Computed values

formula  symmetry  theory  remark  result
Pt3TeBr4Cl2  Pm  rev-vdW-DF2  -  E_f -0.27 eV/atom
TiNb2S6  Cm  optB86b-vdW  the magnetic order is undecided  maximum magnetic moment on an individual atom 0.31 μ_B; Js 0.11 T; Fermi-level spin polarization magnitude 1 %; magnetic energy difference ΔE = E_other − EFM (lowest-energy other order) 0.0 meV per magnetic atom
NaMnCl4  Fdd2, No. 43  r2SCAN+U  -  theoretical band gap 1.46 eV
ordered Rb0.5Na0.5InTe2  R-3m, No. 166  HSE06  -  theoretical minimum direct energy gap 1.10 eV